According to rev-vdW-DF2//r2SCAN+rVV10, the reaction Ru(tmm)(CO)3 → Ru(tmm)(CO)2* + CO* (Ru(tmm)(CO)3 = tricarbonyl(trimethylenemethane)ruthenium) at a full inhibitor layer of butanethiol (bound by BuSH → C4H9S* + ½ H2; 5.6 per nm²) on TiN (100), bare (1.78 nm² periodic slab model) (remark: not checked against measurements; from a constrained structure, not a true saddle; its electronic state is in doubt; the inhibitors move aside, over an unknown barrier; the reference layer relaxed to a lower form) has an activation barrier from the adsorbed state of 6.01 eV.
At the PBE0-D3(BJ) on r2SCAN+rVV10 geometries level, the reaction Si-N + HCl → Si-Cl + H-N of one molecule with one Si-N bond in Si36N22C28H54 model of a-SiCN:H at 39 at% H (one 1.77 Å Si–N linkage selected for low TS energy, attack at the Si center bearing 2 N and 2 C, leaving N carrying 1 H and 2 Si at 116° and 118° to the linkage) (remark: the glass is a bond-switching model; the molecule falls apart with no barrier; the attacked bond doesn't fully break) shows a theoretical product-state energy gap of the cell at the Gamma point of 5.56 eV.
At the ωB97M-V//PBE0-D3(BJ) level, gaseous RhF2 shows a ground-state spin multiplicity of 4.
According to HSE06 on r2SCAN geometries, an O atom (bonded to 2 In and 1 Ga; 3.00 Å from the defect) at interstitial H (charge +1; as a hydroxyl; nearest metals Zn at 2.3 Å, Zn at 2.3 Å, In at 2.6 Å, In at 2.9 Å and In at 3.0 Å) in a-InGaZnO (In:Ga:Zn = 3:1:2) (remark: such values missed their lab check; a learned potential made the glass) has a C_Q (e²qQ/h) of ¹⁷O of 5.06 MHz.
At the optB86b-vdW level, parallel bilayer GaS with AbbA BccB stacking (stacking written from the bottom layer up, anion sites capitalized) (remark: not checked against measurements) shows a VBM relative to the vacuum level above of -6.120 eV and an energy of the conduction band bottom with the top-side vacuum level set to zero of -4.021 eV.
At the HSE06 (partly with r2SCAN force constants) + T-matrix and Boltzmann transport level, Cr on the Si site in 3C-carborundum (charge state +2, free-carrier scattering neglected) (remark: the same calculation in r2SCAN missed its lab check on dopants that give free carriers; the defect's scattering is probably a little low; may not be converged in the phonon mesh; from a small supercell, whose images affect the defect strongly) shows a defect concentration at which κ_latt(300 K) is 10% below its defect-free value of 7.3e+18 cm^-3 and a defect concentration at which κ_latt(300 K) is 50% below its defect-free value of 1.3e+20 cm^-3.
According to optB88-vdW//rev-vdW-DF2, the reaction 1/2 [RhCl(PF3)2]2(g) + 1/2 HCHO(g) → Rh(s) + 2 PF3(g) + 1/2 CO(g) + HCl(g) (remark: this method missed its lab check, putting depositions too far uphill) has an E_elec(products) − E_elec(reactants) of 1.31 eV, a thermodynamic driving force as ΔG of reaction at 200 °C, each gas at 1 bar of -0.75 eV, a thermodynamic driving force as ΔG of reaction at 300 °C, each gas at 1 bar of -1.13 eV and a thermodynamic driving force as ΔG of reaction at 400 °C, each gas at 1 bar of -1.50 eV.
According to r²SCAN, a Hf vacancy defect in m-hafnium(IV) oxide (most stable geometry for each charge state) (remark: a doubtful state; not checked against measurements) has a min eig(Pij), elastic dipole tensor, q = -4, EF − E_VBM = 0 (positive for expansion) of 4.9 eV, an elastic dipole tensor, middle principal component, q = -4, EF at VBM, positive if the defect expands the lattice of 8.1 eV and a P_max(q = -4, EF = E_VBM), largest eigenvalue of the elastic dipole tensor (positive = expansion) of 23.0 eV.
At the r2SCAN-D4/SMD//B3LYP-D4 level, the aqueous cleavage of the Si-N bond of Si(NH2)2-NH in the ring Si(NH2)2NH(SiH2NH)2 (a cluster model of silicon nitride) by HF (3 further explicit waters, etchant at 1 mol/L, associative path) (remark: this method missed its lab check; in ωB97M-V/SMD it lies below a neighboring minimum, so is no barrier from that side) shows a relative Gibbs energy of TS2 (hydrogen transfer, 25 °C, separated reactants as zero) of -4.4 kJ/mol and a G_rel of the 4th TS (Si–N bond-breaking step, 25 °C, separated reactants as reference) of -10.3 kJ/mol.
At the DD-PBE0 on HSE06 geometries level, an O interstitial in monoclinic hafnium zirconate (HfZrO4) (space group Pc) (polar orthorhombic phase, Hf and Zr in alternate (001) planes, charge -1, spin 1/2, about C1 symmetry, nucleus: O with 1 O at 2.00 Å, 2 Hf at 2.07 to 2.44 Å and 2 Zr at 2.11 to 2.87 Å, part of the defect and with the most spin) (remark: this charge is never the stable one) shows a ¹⁷O Fermi contact term of -58.5 MHz, an anisotropic part b of the ¹⁷O hyperfine interaction (A∥ = a_iso + 2b) of -88.1 MHz, an eQV_zz/h at the ¹⁷O nucleus of -8.03 MHz and a Voronoi spin population of the atom of 0.537 electrons.
According to HSE06 on r2SCAN geometries, an O atom (bonded to 2 In and 2 Zn; 4.00 Å from the defect) at an O vacancy (charge 0; the missing O was bonded to 2 In and 1 Ga; nearest metals In at 1.7 Å, In at 1.8 Å, Ga at 2.2 Å, In at 3.6 Å and Zn at 3.8 Å) in a-InGaZnO (In:Ga:Zn = 10:1:1) (remark: such values missed their lab check; a learned potential made the glass; it may ionize in a larger cell) has a C_Q (e²qQ/h) of ¹⁷O of 2.59 MHz.
According to transition-state theory on HSE06-D3(BJ)//r2SCAN+rVV10, the reaction O-H* + RuO4 → O-RuO3(OH)* at a full inhibitor layer of CF3COOH (bound by CF3COOH + OH* → C2O2F3* + H2O; 3.4 per nm²) on a-SiO2 (4.1 OH/nm²) (in-plane cell area 1.45 nm², pressure of the gas 10 Pa) (remark: not checked against measurements; one patch of a glass that a learned potential made; the slab has a lower form; with estimated vibrations) has an Arrhenius parameter Ea for the rate constant from the adsorbed state at 250 °C of 1.95 eV, a decadic logarithm of the rate coefficient in s⁻¹ for reaction out of the adsorbed state at 250 °C of -7.6, a log10 of the back-reaction rate constant in s⁻¹ at 250 °C of 12.5 and a log10 of the forward turnover frequency in s⁻¹ at 250 °C, neglecting the reverse reaction of -16.0.